First-principles data

Task: estimate the PW91 result for hexagonal SiGe (P6₃mc) (-4.5% biaxial strain parallel to (112̄0), zero out-of-plane strain).
Answer: calculated bandgap energy 0.00 eV
Experimentally, Si0.5Ge0.5 (alloy, amorphous) has an optical gap of 1.43 eV (film, hydrogenated a-Si,Ge:H, about 50 at.% Ge, magnetron sputtered, Tauc plot).

Q: What does PBEsol give for trigonal NbVCN (P3m1) (+1.5% (112̄0) biaxial strain)?
A: The calculated bandgap energy is 0.00 eV.

Q: What does r2SCAN give for CoNi3Si8 (Pmmm) (-1.5% biaxial strain in the (001) plane)?
A: The calculated bandgap energy is 0.00 eV.

Q: What does PW91 give for B1 BaS (+2% uniaxial deformation along [110], cell otherwise fixed)?
A: The calculated bandgap energy is 2.15 eV.
In the lab, unstrained BaS (rock salt, Fm-3m) shows a band gap of 3.8 eV.